formula & space group & system & theory & remark & result \\
\hline
BaGeTeO6 & P-31c & at 300 K & r²SCAN & - & κph ∥ a 9.9 W m-1 K-1; lattice thermal conductivity κl in the b direction 9.9 W m-1 K-1; lattice thermal conductivity along the c axis 4.5 W m-1 K-1 \\
TiNb₂B₂ & P4/mbm & - & r²SCAN & - & RMS Fermi speed 0.39 ×10⁶ m/s; logarithmic average phonon frequency ω_log 30 meV; ħω̄_2 36 meV; λ⟨(ħω)²⟩ 520 meV²; λ-weighted median phonon energy 27 meV; phonon cutoff energy 85 meV \\
ordered W₀.₅Mo₀.₅S₂ & P6̄m2 & - & r2SCAN+rVV10 and r2SCAN & signs depend on the cell's orientation & piezo constant e22 0.09 C/m² \\
ordered CuGaTe₁.₅S₀.₅ & C2 & p-type transport & HSE06 + SOC & - & Seebeck coefficient (1e+18 cm⁻³ doping, 300 K) 445 uV/K; Seebeck coefficient (1e+19 cm⁻³ doping, 300 K) 257 uV/K; Seebeck coefficient (1e+20 cm⁻³ doping, 300 K) 107 uV/K; Seebeck coefficient (1e+21 cm⁻³ doping, 300 K) 37 uV/K \\